First-principles data

compound & space group & system & method & remark & result \\
\hline
Pb$_{4}$SSe$_{3}$ & #11 & (100)-oriented surface, 8.6 Å slab & r²SCAN+rVV10 & - & EA 3.34 eV \\
Sr$_{4}$Ca$_{3}$Au$_{2}$ & #12 & - & r²SCAN+SOC & - & mean density of states in a window of roughly ±0.4 eV centred on E$_{F}$ 0.906 states/eV per atom \\
In7P2Sb5 & P1 & Ge substituting for Sb (site 5 of 5), 1 in 10 & HSE06 & doubtful: it includes the strain energy of another functional's geometry & ΔE$_{sub}$ 1.05 eV \\
Mg$_{3}$GaAlN$_{4}$ & #9 & neutral Ga vacancy (VGa), 36-site supercell & HSE06 & - & computed largest E$_{g}$ near the Fermi energy 2.599 eV; computed gap between the highest occupied and lowest unoccupied levels 0.334 eV; highest spin moment of any atom 0.371 Bohr magnetons \\
In$_{7}$As$_{3}$Sb$_{4}$ & #8 & neutral antisite In on the As sublattice (InAs) (site 2 of 3), 42-atom cell, chemical potentials of the pure elements & PBEsol & doubtful & formation energy E$_{f}$ 1.56 eV \\
ScMnAsO & P4/nmm & Cd substituting for Sc, 1 in 8 & AM05 & doubtful: it includes the strain energy of another functional's geometry & ΔE$_{sub}$ 4.81 eV \\
SrCaSnO$_{4}$ & #63 & - & PBEsol & doubtful: the cell and its end members may not have kept one structure & ΔH$_{mix}$ relative to Sr$_{2}$SnO$_{4}$ (I4/mmm) and Ca$_{2}$SnO$_{4}$ (I4/mmm) 9.422 meV per atom \\
Y$_{4}$ZrSi$_{3}$ & #162 & Hf atom occupying a Zr lattice site (HfZr), substituted fraction x = 1/4 & r2SCAN & - & mean density of states in a window of roughly ±0.4 eV centred on E$_{F}$ 0.654 states/eV per atom \\
Ti$_{3}$Ta$_{3}$V$_{2}$C$_{4}$ & #156 & Hf atom occupying a Ta lattice site ($\mathrm{Hf_{Ta}}$) (site 2 of 3), substituted fraction x = 1/12 & r²SCAN+rVV10 & - & mean density of states in a window of roughly ±0.4 eV centred on E$_{F}$ 0.553 states/eV per atom; near-E$_{F}$ spin polarization 22.62 %; highest spin moment of any atom 1.962 Bohr magnetons \\
La$_{3}$Cu$_{2}$Sn$_{2}$ & #71 & (100)-oriented surface, 4.4 Å slab & PBEsol & - & specific surface energy 1.06 J/m² \\
HgGa4Sb4Te & R3m & - & PBEsol & without LO-TO splitting & highest Γ-point phonon frequency 216 cm^-1 \\
Al$_{4}$Te$_{3}$S & #221 & - & MS2 & doubtful: it includes the strain energy of another functional's geometry & formation enthalpy -0.25 eV atom⁻¹ \\
TiNbCo$_{2}$Al$_{10}$ & #139 & - & r2SCAN & - & formation enthalpy -0.42 eV atom⁻¹ \\
Co$_{4}$Pt$_{5}$Cu & #123 & - & r²SCAN+rVV10 & - & mean density of states in a window of roughly ±0.2 eV centred on E$_{F}$ 0.698 states/eV per atom; near-E$_{F}$ spin polarization -56.59 %; highest spin moment of any atom 2.192 Bohr magnetons \\
Zr$_{3}$AlN & #63 & Pb atom occupying a Zr lattice site (PbZr) (14-fold site), 8.33% Pb-doped & r2SCAN & - & lattice parameter a 3.292 Å; b-axis lattice constant 11.65 Å; unit-cell parameter c 9.220 Å; mean distance between the dopant and its 2 nearest neighbours 2.593 Å; volume change per atom 1.059 % \\
Zr3Ti2TaN6 & C2/m & (010) surface, 14.0 Å film & HSE06 & doubtful: it includes the strain energy of another functional's geometry & specific surface energy 2.54 J/m² \\
Rb$_{2}$PdHg$_{2}$Cl$_{8}$ & #12 & neutral antisite Hg on the Rb sublattice (HgRb), 26-site supercell & PBEsol & doubtful & computed largest E$_{g}$ near the Fermi energy 0.638 eV \\
Hf4NbMoC2N4 & P1 & - & PET-MAD-S 1.6 (machine-learned potential) & - & isotropic shear modulus μ (Hill approximation) 163.6 GPa; modulus of elasticity (Hill average) 403.9 GPa; largest normal-mode wavenumber at the simulation cell's Brillouin-zone center 675.6 cm^-1; ΔH$_{mix}$ relative to Hf$_{4}$NbMoN$_{6}$ (Amm2) and Hf$_{4}$NbMoC$_{6}$ (Amm2) -21.83 meV per atom; polycrystalline Poisson's ratio ν (Hill average) 0.234; polycrystalline longitudinal elastic wave velocity v$_{l}$ 6.262 km/s \\
beta-bismuth ferrite & #62 & (100)-oriented surface, 11.1 Å slab & r2SCAN & not the ground state & computed E$_{gap}$ 0.61 eV \\
Pd$_{3}$Sn$_{2}$S$_{2}$ & #199 & Sb atom occupying a Sn lattice site (SbSn), substituted fraction x = 1/8 & HSE06 & - & mean density of states in a window of roughly ±0.4 eV centred on E$_{F}$ 0.273 states/eV per atom \\
Sc4CdZnO8 & F-43m & neutral Cd-on-Sc antisite, 28-atom cell & TM & - & net spin magnetic moment per cell 1 Bohr magnetons; highest spin moment of any atom 0.144 Bohr magnetons \\
ScIn & #123 & neutral In vacancy (VIn), 32-site supercell & PBEsol & - & mean density of states in a window of roughly ±0.4 eV centred on E$_{F}$ 0.938 states/eV per atom \\
Mn2Ni3Ge & R-3m & neutral Ni-on-Ge antisite, 24-atom cell & PBEsol+DMFT & - & maximum long-time d-shell magnetic moment in the paramagnetic phase 3.774 Bohr magnetons; maximum equal-time d-shell moment 3.887 Bohr magnetons \\
ThCr2Si2-type HoFe2Si2 & - & - & v2-sregTM & - & mean density of states in a window of roughly ±0.2 eV centred on E$_{F}$ 1.175 states/eV per atom; near-E$_{F}$ spin polarization -66.07 %; highest spin moment of any atom 3.903 Bohr magnetons \\